First-principles data

| Crystal | Symmetry | Method | Heat of formation [eV atom⁻¹] |
|---|---|---|---|
| Ir2WO7 | P21/c | r2SCAN+rVV10 | -1.48 |
| tetragonal Na₂RuF₆ | P4₂/mnm | r²SCAN | -2.53 |
| cubic InNbO₃ | Pm3̄m | r²SCAN | -2.15 |
| orthorhombic MnFe₃B₂ | Pmmn | r²SCAN | -0.26 |